DFT results

Task: estimate the N12 result for LaAgSb [P63/mmc].
Answer: volume 25 Å³ per atom